Simulation summary

We ran LAK on r²SCAN geometries on an O atom (bonded to 1 In, 1 Ga and 2 Zn; 2.72 Å from the defect) at interstitial H (charge +1; as a hydroxyl; nearest metals In at 2.6 Å, In at 2.7 Å, Zn at 2.8 Å, Zn at 3.0 Å and In at 3.1 Å) in low-density amorphous InGaZnO4 (5.53 g/cm³) (remark: such values missed their lab check; a learned potential made the glass; the sign means little, as η is near 1) and found that its ¹⁷O quadrupolar coupling constant C_Q is -1.62 MHz.
When an O atom (bonded to 2 In and 1 Ga; 3.68 Å from the defect) at an O vacancy holding one H (charge +1; as H on metal; the missing O was bonded to 2 In and 2 Ga; nearest metals In at 2.2 Å, Ga at 2.4 Å, Ga at 2.4 Å, In at 2.8 Å and Ga at 3.4 Å) in amorphous In-Ga-O with In:Ga = 1:1 is calculated with LAK on r²SCAN geometries (remark: such values missed their lab check; a learned potential made the glass), the ¹⁷O quadrupolar coupling constant C_Q is 4.33 MHz.
We ran HSE06 on r²SCAN geometries on an O atom (bonded to 2 Ga and 1 Zn; 3.57 Å from the defect) at interstitial H (charge -1; as a hydroxyl; nearest metals Ga at 2.5 Å, Ga at 2.5 Å, Zn at 2.6 Å, Zn at 2.7 Å and Ga at 3.1 Å) in amorphous Ga-Zn oxide (Ga:Zn = 2:1) (remark: such values missed their lab check; a learned potential made the glass; metals trap two of the electrons, and in HSE06 such forms are almost never as stable as charge +1; includes a lasting rearrangement of the glass) and found that its ¹⁷O quadrupolar coupling constant C_Q is 4.89 MHz.
When an O atom (bonded to 1 In, 1 Ga and 1 Zn at 1.85 to 2.16 Å) in amorphous In-Ga-Zn oxide (In:Ga:Zn = 2:1:1) (defect-free, quenched sample 2) is calculated with r²SCAN with semicore states (remark: such values missed their lab check; a learned potential made the glass), the ¹⁷O quadrupolar coupling constant C_Q is 4.99 MHz.
We ran HSE06 on r²SCAN geometries on an O atom (bonded to 1 In and 2 Ga; 3.68 Å from the defect) at interstitial H (charge -1; as a hydroxyl; nearest metals In at 2.6 Å, In at 2.8 Å, Ga at 2.9 Å, Ga at 3.0 Å and Ga at 3.4 Å) in amorphous In-Ga-O with In:Ga = 1:2 (remark: such values missed their lab check; a learned potential made the glass; metals trap two of the electrons, and in HSE06 such forms are almost never as stable as charge +1) and found that its ¹⁷O quadrupolar coupling constant C_Q is 4.76 MHz.
We ran HSE06 on r²SCAN geometries on an O atom (bonded to 1 In, 1 Ga and 2 Zn; 3.63 Å from the defect) at an O vacancy (charge +2; the missing O was bonded to 1 Ga and 3 Zn; nearest metals Ga at 1.8 Å, Zn at 2.0 Å, Zn at 2.2 Å, Zn at 2.7 Å and In at 3.6 Å) in amorphous phase of In-Ga-Zn-O with 2:1:2 cation stoichiometry (remark: such values missed their lab check; a learned potential made the glass) and found that its ¹⁷O quadrupolar coupling constant C_Q is 3.20 MHz.
When an O atom (bonded to 1 In and 2 Ga; 2.56 Å from the defect) at an O vacancy holding one H (charge -1; as H on metal; the missing O was bonded to 3 Ga; nearest metals Ga at 1.9 Å, Ga at 2.0 Å, Ga at 2.6 Å, Ga at 3.2 Å and Ga at 3.4 Å) in amorphous In-Ga-O with In:Ga = 1:5 is calculated with LAK on r²SCAN geometries (remark: such values missed their lab check; a learned potential made the glass; metals trap two of the electrons, and in HSE06 such forms are almost never as stable as charge +1), the ¹⁷O quadrupolar coupling constant C_Q is 4.39 MHz.
We ran HSE06 on r²SCAN geometries on an O atom (bonded to 3 In; 2.79 Å from the defect) at interstitial H (charge -1; as H on metal; nearest metals In at 1.8 Å, In at 2.0 Å, In at 2.9 Å, In at 2.9 Å and In at 3.0 Å) in amorphous In-Zn-O with In:Zn = 1:1 (remark: such values missed their lab check; a learned potential made the glass; usually not the lowest form at this charge) and found that its ¹⁷O quadrupolar coupling constant C_Q is 3.92 MHz.
We ran HSE06 on r²SCAN geometries on an O atom (bonded to 2 In and 2 Zn at 2.04 to 2.13 Å) (the lower in coupling of 2 such) in amorphous In-Zn-O with In:Zn = 1:2 (defect-free, quenched sample 2) (remark: such values missed their lab check; a learned potential made the glass) and found that its ¹⁷O quadrupolar coupling constant C_Q is 0.93 MHz.
We ran LAK on r²SCAN geometries on an O atom (bonded to 1 In, 2 Ga and 1 Zn at 1.89 to 2.24 Å) in amorphous phase of In-Ga-Zn-O with 2:2:1 cation stoichiometry (defect-free, quenched sample 7) (remark: such values missed their lab check; a learned potential made the glass) and found that its ¹⁷O quadrupolar coupling constant C_Q is 1.62 MHz.
We ran HSE06 on r²SCAN geometries on an O atom (bonded to 1 In and 3 Zn; 3.78 Å from the defect) at interstitial H (charge -1; as H on metal; nearest metals Ga at 1.6 Å, In at 2.2 Å, Zn at 3.2 Å, Zn at 3.3 Å and Zn at 3.3 Å) in amorphous phase of In-Ga-Zn-O with 3:1:2 cation stoichiometry (remark: such values missed their lab check; a learned potential made the glass; usually not the lowest form at this charge; the sign means little, as η is near 1) and found that its ¹⁷O quadrupolar coupling constant C_Q is -3.05 MHz.
When an O atom (bonded to 3 In at 2.00 to 2.10 Å) in amorphous In-Ga-O with In:Ga = 2:1 (defect-free, quenched sample 2) is calculated with HSE06 on r²SCAN geometries (remark: such values missed their lab check; a learned potential made the glass), the ¹⁷O quadrupolar coupling constant C_Q is 5.78 MHz.
We ran r²SCAN with semicore states on an O atom (bonded to 4 In at 2.12 to 2.40 Å) in amorphous phase of In-Ga-Zn-O with 4:1:1 cation stoichiometry (defect-free, quenched sample 4) (remark: such values missed their lab check; a learned potential made the glass) and found that its ¹⁷O quadrupolar coupling constant C_Q is 2.50 MHz.
When an O atom (bonded to 3 Ga; 3.27 Å from the defect) at an O vacancy holding one H (charge -1; as H on metal; the missing O was bonded to 1 In and 2 Ga; nearest metals Ga at 1.7 Å, In at 1.8 Å, Ga at 2.3 Å, Ga at 3.2 Å and Ga at 3.3 Å) in amorphous In-Ga-Zn oxide (In:Ga:Zn = 1:4:1) is calculated with LAK on r²SCAN geometries (remark: such values missed their lab check; a learned potential made the glass; metals trap two of the electrons, and in HSE06 such forms are almost never as stable as charge +1), the ¹⁷O quadrupolar coupling constant C_Q is 4.32 MHz.
We ran r²SCAN on an O atom (bonded to 1 In and 2 Ga; 3.28 Å from the defect) at interstitial H (charge -1; as a hydroxyl; nearest metals Ga at 2.5 Å, In at 2.5 Å, Ga at 2.6 Å, Ga at 3.0 Å and Ga at 3.0 Å) in amorphous phase of In-Ga-Zn-O with 2:3:1 cation stoichiometry (remark: such values missed their lab check; a learned potential made the glass; it may ionize in a larger cell; metals trap two of the electrons, and in HSE06 such forms are almost never as stable as charge +1) and found that its ¹⁷O quadrupolar coupling constant C_Q is 5.16 MHz and its EFG tensor asymmetry is 0.56.
We ran HSE06 on r²SCAN geometries on an O atom (bonded to 3 In and 1 Ga; 2.97 Å from the defect) at interstitial H (charge -1; as H on metal; nearest metals In at 1.7 Å, In at 2.4 Å, In at 3.1 Å, Zn at 3.3 Å and Zn at 3.6 Å) in amorphous phase of In-Ga-Zn-O with 4:2:3 cation stoichiometry (remark: such values missed their lab check; a learned potential made the glass; usually not the lowest form at this charge; the sign means little, as η is near 1) and found that its ¹⁷O quadrupolar coupling constant C_Q is 2.20 MHz.
We ran LAK on r²SCAN geometries on an O atom (bonded to 2 In and 1 Zn; 3.10 Å from the defect) at an O vacancy (charge 0; the missing O was bonded to 1 In, 1 Ga and 2 Zn; nearest metals Ga at 1.7 Å, In at 1.8 Å, Zn at 1.9 Å, Zn at 2.8 Å and Zn at 2.9 Å) in amorphous phase of In-Ga-Zn-O with 5:1:6 cation stoichiometry (remark: such values missed their lab check; a learned potential made the glass) and found that its ¹⁷O quadrupolar coupling constant C_Q is 4.50 MHz.
We ran HSE06 on r²SCAN geometries on an O atom (bonded to 3 Ga at 1.80 to 1.92 Å) (the lower in coupling of 2 such) in amorphous Ga2O3 (defect-free, quenched sample 2) (remark: such values missed their lab check; a learned potential made the glass) and found that its ¹⁷O quadrupolar coupling constant C_Q is 4.49 MHz.
We ran HSE06 on r²SCAN geometries on an O atom (bonded to 3 Zn; 3.12 Å from the defect) at interstitial H (charge -1; as a hydroxyl; nearest metals Zn at 2.5 Å, Ga at 2.6 Å, Zn at 2.6 Å, Zn at 2.6 Å and Zn at 2.6 Å) in amorphous Ga-Zn oxide (Ga:Zn = 1:1) (remark: such values missed their lab check; a learned potential made the glass; it may ionize in a larger cell; metals trap two of the electrons, and in HSE06 such forms are almost never as stable as charge +1; includes a lasting rearrangement of the glass) and found that its ¹⁷O quadrupolar coupling constant C_Q is 5.20 MHz.
We ran LAK on r²SCAN geometries on an O atom (bonded to 1 In and 3 Zn at 1.95 to 2.28 Å) in amorphous In-Zn-O with In:Zn = 1:3 (defect-free, quenched sample 4) (remark: such values missed their lab check; a learned potential made the glass) and found that its ¹⁷O quadrupolar coupling constant C_Q is 3.08 MHz.
When an O atom (neighbours Ga at 1.91 Å (which has 4 O), In at 2.14 Å (5 O), In at 2.14 Å (5 O), Zn at 2.43 Å (4 O); 2.69 Å from the defect) at an O vacancy holding one H (charge -1; as H on metal; the missing O was bonded to 1 In and 2 Ga; nearest metals Ga at 1.5 Å, Ga at 1.7 Å, In at 2.7 Å, Zn at 3.1 Å and In at 3.5 Å) in amorphous phase of In-Ga-Zn-O with 1:3:2 cation stoichiometry is calculated with HSE06 on r²SCAN geometries (remark: such values missed their lab check; a learned potential made the glass; metals trap two of the electrons, and in HSE06 such forms are almost never as stable as charge +1), the ¹⁷O quadrupolar coupling constant C_Q is 2.44 MHz and the EFG tensor asymmetry is 0.15.
When an O atom (bonded to 1 In, 1 Ga and 1 Zn at 1.80 to 2.10 Å) in amorphous phase of In-Ga-Zn-O with 1:1:4 cation stoichiometry (defect-free, quenched sample 3) is calculated with r²SCAN with semicore states (remark: such values missed their lab check; a learned potential made the glass), the ¹⁷O quadrupolar coupling constant C_Q is 5.19 MHz.
We ran HSE06 on r²SCAN geometries on an O atom (bonded to 4 In; 3.09 Å from the defect) at interstitial H (charge +1; as a hydroxyl; nearest metals In at 2.6 Å, In at 2.6 Å, In at 2.6 Å, In at 3.1 Å and In at 3.5 Å) in amorphous In2O3 (remark: such values missed their lab check; a learned potential made the glass) and found that its ¹⁷O quadrupolar coupling constant C_Q is 3.37 MHz.
When an O atom (bonded to 2 Ga and 1 Zn; to 2 Ga and 2 Zn without the defect; 3.68 Å from the defect) at an O vacancy holding one H (charge +1; as H on metal; the missing O was bonded to 1 In and 2 Zn; nearest metals Zn at 1.8 Å, In at 2.0 Å, Zn at 2.8 Å, Zn at 2.9 Å and Zn at 3.0 Å) in amorphous In-Ga-Zn oxide (In:Ga:Zn = 1:1:2) is calculated with LAK on r²SCAN geometries (remark: such values missed their lab check; a learned potential made the glass), the ¹⁷O quadrupolar coupling constant C_Q is 5.92 MHz.
We ran r²SCAN on an O atom (bonded to 2 Ga and 2 Zn; 2.39 Å from the defect) at an O vacancy holding one H (charge +1; as H on metal; the missing O was bonded to 1 In, 1 Ga and 1 Zn; nearest metals Ga at 1.8 Å, In at 2.1 Å, Zn at 2.5 Å, Ga at 2.8 Å and Zn at 3.4 Å) in amorphous In-Ga-Zn oxide (In:Ga:Zn = 1:2:1) (remark: such values missed their lab check; a learned potential made the glass) and found that its ¹⁷O quadrupolar coupling constant C_Q is -3.19 MHz and its EFG tensor asymmetry is 0.35.